DFT results

[r²SCAN+rVV10] bare Ru(0001), p-toluidine adsorbed, 1.01 nm² cell: closest C···Ru contact, C of the molecule to Ru of the surface = 2.15 Å, closest N···Ru contact, N of the molecule to Ru of the surface = 2.22 Å, largest adsorption-induced C–C bond stretch in the molecule = 5 %, net Bader charge of the adsorbed molecule = -0.34 e